formula, space group, system, functional, remark, result
3C-SiC, "F-43m, No. 216", "Cu_C, charge state +3, Cu relaxed off-center, resembling an interstitial–vacancy pair, free-carrier scattering neglected", PBEsol (partly with r2SCAN force constants) + T-matrix and Boltzmann transport, "the same calculation in r2SCAN missed its lab check on dopants that give free carriers; the defect's scattering is probably a little low; may not be converged in the phonon mesh; from a small supercell, whose images affect the defect strongly", lattice thermal conductivity at 300 K (1e17 defects/cm³) 479 W/(m K); lattice thermal conductivity at 300 K (1e18 defects/cm³) 447 W/(m K); lattice thermal conductivity at 300 K (1e19 defects/cm³) 328 W/(m K); lattice thermal conductivity at 300 K (1e20 defects/cm³) 159 W/(m K)
gaseous SnF2Cl, -, name: chlorodifluorotin, ωB97X-D3(BJ), -, Hirshfeld charge on the Sn atom 0.70 e; Hirshfeld charge on each F atom -0.28 e; Hirshfeld charge on the Cl atom -0.14 e; Hirshfeld spin population on the Sn atom 0.63; Hirshfeld spin population on each F atom 0.10; Hirshfeld spin population on the Cl atom 0.17
gas-phase dissociative ionization e⁻ + OEt → C2H5 + O⁺ + 2 e⁻, -, parent molecule: ethoxyl radical, PBE0-D3(BJ)//ωB97X-D3(BJ), not checked against measurements; a structure keeps a stray imaginary mode, thermochemical threshold energy at 0 K 17.82 eV
polar orthorhombic (Pca21) ZrO2, -, "(001) layer, -1% biaxial strain, lowest polarization-inversion path found with no constraint on the path, 32 formula units", HSE06 on r2SCAN+rVV10 geometries, -, calculated band gap (at the transition state) 5.6 eV
amorphous SiO2 surface with an OH density of 4.1 nm⁻², -, "reaction O-H* + MoO2Cl2 → O-MoO2Cl* + HCl at a full inhibitor layer of methanesulfonic acid (bound by MeSO3H + OH* → CH3SO3* + H2O; 3.4 per nm²), A = 1.45 nm², P = 10 Pa", transition-state theory on ωB97M-V//r2SCAN+rVV10, not checked against measurements; one patch of a glass that a learned potential made; the slab has a lower form; with estimated vibrations, "log10 of the net rate per site in s⁻¹, ignoring competing reactions (250 °C) -14.9; log10 of the net rate per site in s⁻¹, ignoring competing reactions (400 °C) -11.7; log10 of the net rate per site in s⁻¹, ignoring competing reactions (550 °C) -9.6"
gas-phase electron-impact dissociative ionization NH3 + e⁻ → H⁺ + NH2 + 2e⁻, -, -, CCSD(T)//ωB97X-D3(BJ), -, thermochemical threshold energy at 0 K 18.14 eV
the reaction MoH2Cp2* → MoHCp2* + H* on Mo(110) precovered with 4.6 H per nm², -, 1.75 nm² cell, harmonic transition-state theory on r2SCAN+rVV10//rev-vdW-DF2, "the same calculation in rev-vdW-DF2 missed its lab check on clean surfaces' barriers; may be too fast, as any rise to the separated fragments isn't counted", "log10 of the forward rate constant in s⁻¹ (200 °C) 10.2; log10 of the forward rate constant in s⁻¹ (300 °C) 10.8; log10 of the forward rate constant in s⁻¹ (400 °C) 11.2; log10 of the reaction probability per collision from the gas (300 °C, if the layer doesn't block it) 0.0"
interstitial H in amorphous InGaZnO4, -, 168-atom sample no. 8, HSE06 (relaxed in HSE06), a learned potential made the glass; not checked against measurements; the RPA puts such levels lower in energy, "transition level below conduction band (+1/-1, between each charge's most stable site, counting only the hydride at -1) -0.84 eV; transition level below conduction band (+1/-1, between each charge's most stable site) -0.62 eV"
first transition state in the aqueous cleavage of the Ge-Ge bond of Ge(OH)3-GeH3 (a cluster model of germanium) by F⁻, -, "3 further explicit waters, etchant at 1 mol/L, associative path; at this point: Ge-F forms", ωB97M-V/SMD//B3LYP-D4, -, Ge-Ge Wiberg bond order (bond to the leaving group) 0.91; intrinsic atomic orbital charge on the central Ge 1.34 e; intrinsic atomic orbital charge on the leaving Ge 0.26 e; Ge-F Wiberg bond order (forming bond) 0.14
reaction Zr(N(CH3)2)2* → Zr(CH3NCH2)(N(CH3)2)* + H* on Si-terminated ZrSi2(021) (axes c < a < b), -, -, rev-vdW-DF2, "the barrier may be too low, as DFT didn't follow the whole path", C-H distance in the transition state (breaking bond) 1.67 Å; magnitude of the transition state's imaginary frequency (rigid slab) 713 cm-1; net Bader charge on the adsorbate in the transition state -0.03 e; zero-point correction to the forward barrier -0.14 eV
wurtzite GaN with Zn on 12.5% of the cation sites and Zr on 12.5% of the cation sites, -, "stress-free, one quasi-random Ga36Zn6Zr6N48 cell, uniform polarization reversal through the layered hexagonal structure", PBEsol, not checked against measurements, "switching barrier 291.9 meV per formula unit; energy of the reversed state relative to the start, with the dopants left in place -4.0 meV per formula unit; spontaneous polarization (half the charge switched along c) 123.3 μC/cm²"
cyclo[CH2CH2CH2CH2CH] adsorbed on Ir(211), -, -, RPBE//rev-vdW-DF2, the same calculation in rev-vdW-DF2 missed its lab check, formation energy (against CH4(g) and H2(g)) 4.54 eV
adsorbate-free Co(0001) surface, -, "ordered monolayer of the alcohol C8H18O (R-OH → RO* + ½ H2, R = octyl), grafting density 4.76 molecules/nm², 1 per simulation cell", rev-vdW-DF2, this kind of calculation missed its lab check; such changes were mostly too negative, change in work function on coating -2.07 eV
rubidium–barium neutral-atom pair in isolation, -, "lowest-energy state found, zero impact parameter, as a function of c.m. collision energy", scalar-relativistic ωB97M-V, not checked against measurements, distance of closest approach (at 1000 eV) 0.702 Å; distance of closest approach (at 3000 eV) 0.4948 Å
polar orthorhombic (Pca21) Hf0.5Zr0.5O2 with Y on 6.25% of the cation sites and compensating vacancies on 1.56% of the O sites, -, "(001) film at -3% biaxial strain, one quasi-random Hf15Zr15Y2O63 cell", LDA, not checked against measurements, lattice constant a 5.051 Å; lattice constant b 4.862 Å; lattice constant c 5.157 Å
"MeSH adsorbed on hydroxylated anatase TiO2(001), with 4.7 terminal OH per nm²", -, "coverage 0.78 × 10¹⁴ cm⁻², molecular state", ωB97M-V//r2SCAN+rVV10, not checked against measurements; the real surface's reconstruction is left out, adsorption energy (negative if bound) -0.55 eV
glassy HfSiO4, -, "reaction Hf-O + NH3 → Hf-NH2 + H-O of one molecule with one Hf-O bond, one typical site: 2.11 Å bond, attacked Hf with 6 O neighbors, leaving O with 1 Si and 2 Hf neighbors, angles to the bond 92° and 135°", r2SCAN+rVV10, a learned potential made the glass; other bonds change too; the attacked bond doesn't fully break, zero-point correction to the transition-state energy (relative to the free gas and the empty glass) 0.08 eV; zero-point correction to the reaction energy (from the free gas and the empty glass) 0.14 eV
the Σ7 (111) twist grain boundary in fcc Ag, -, -, PBEsol + Landauer transport, the same calculation in r2SCAN missed its lab check, specific resistance 0.0993 fΩ m²; mean electron reflection probability 7.88 %; Landauer conductance per area 0.7936 ×10¹⁵ S/m²
carbon–neon neutral-atom pair in isolation, -, "lowest-energy state found, with respect to the isolated atoms", scalar-relativistic PBE0, not checked against measurements, interaction energy (1.3 Å apart) 3.292 eV; interaction energy (1.4 Å apart) 2.277 eV; interaction energy (1.5 Å apart) 1.575 eV; interaction energy (1.6 Å apart) 1.081 eV; interaction energy (1.8 Å apart) 0.493 eV; interaction energy (2 Å apart) 0.212 eV
Cl_O in an amorphous-HfO2 stack between TaN(001) electrodes carrying 4.8×10¹⁴ additional O per cm², -, "2.0 Å from the outermost electrode layer at interface 1, site with 2 Hf + 1 Ta nearest neighbours, areal density 8.0×10¹³ cm⁻²", HSE06, one site in one model, number of Bader electrons that the electrode gains from the defect 0.43; Bader charge of the Cl atom -0.72 e
manganese–selenium neutral-atom pair in isolation, -, "CM-frame energies, classical scattering off the repulsive wall of the lowest electronic state found", scalar-relativistic ωB97M-V, not checked against measurements, momentum-transfer cross section (at 100 eV) 3.79 Å²; momentum-transfer cross section (at 300 eV) 2.34 Å²; momentum-transfer cross section (at 1000 eV) 1.22 Å²; momentum-transfer cross section (at 3000 eV) 0.610 Å²
gas-phase reaction Mg(EtCp)2 + H2O → Mg(EtCp)(OH) + EtCpH, -, -, transition-state theory on ωB97M(2)//PBE0-D3(BJ), not checked against measurements; the saddle lies below the separated products; the barrier from the reactants' complex may be much higher, log10 of the rate per molecule in s⁻¹ under 100 Pa of the co-reactant (200 °C) 0.2; log10 of the rate per molecule in s⁻¹ under 100 Pa of the co-reactant (300 °C) 0.6; log10 of the rate per molecule in s⁻¹ under 100 Pa of the co-reactant (400 °C) 0.9
reaction Ti(C6H6)2(g) + 3 [Al(CH3)2Cl]2(g) + 9/2 H2(g) → Al3Ti(s) + 3 Al(CH3)Cl2(g) + 2 C6H6(g) + 9 CH4(g), -, -, r2SCAN+rVV10//rev-vdW-DF2, "this method missed its lab check, putting depositions too far uphill", electronic reaction energy -3.22 eV; reaction free energy with each gas at 1 bar (200 °C) -5.92 eV; reaction free energy with each gas at 1 bar (300 °C) -6.59 eV; reaction free energy with each gas at 1 bar (400 °C) -7.23 eV
ferroelectric TaLiO3, "R3c, No. 161", W_Li, r²SCAN, the spin is unsure, "local moment on the W atom (charge +4, in its PAW sphere) 0.79 μB; local moment on the W atom (charge +3, in its PAW sphere) 1.57 μB; local moment on the W atom (charge +2, in its PAW sphere) 2.24 μB; local moment on the W atom (charge +1, in its PAW sphere) 1.59 μB"